Computed values

Calculations on cubic TaGaF3 [Pm-3m] (using the VGaF3 cell parameters) with HSE06 hybrid DFT (remark: doubtful: a missing or small moment may come from starting with too little spin, or none) yield a calculated band gap of 0.0 eV.
With WC, we obtain for monoclinic Zr2Ti2CrN5 [Cm] (magnetic ordering: UUD) a largest spin moment on one atom of 2.030 μB.
With PET-OMat-S (machine-learned potential), we obtain for HfTiZr4Ga4 [P4/m] an energy of formation of -0.5 eV per atom.
With rVV10, we obtain for monoclinic C2H4N4 [P21/c] a mean electron mass of 0.91 electron masses.
With r2SCAN+D3(BJ), we obtain for TiVPb2S8 [P-3m1] (on the lattice of TiVSn2S8) a net moment of 0.1 μB per atom.
With N12, we obtain for hexagonal TiPo [P63/mmc] a mean Fermi velocity of 1.369 10⁵ m/s.
With PET-OMAD-S (machine-learned potential), we obtain for hexagonal SrAuBi [P63/mmc] an energy of formation of -0.7 eV per atom.
With DFT (PBEsol), we obtain for tetragonal Mn3Pt5 [P4/mmm] (remark: not the ground state) a density of states within about 0.2 eV of the Fermi level of 0.958 states/eV per atom, a spin polarisation near the Fermi level of 32.68 %, a shear modulus (Hill average) of 70.58 GPa, a Young's modulus (Hill average) of 189.5 GPa, an elastic constant C11 of 327.8 GPa and an elastic constant C12 of 89.43 GPa.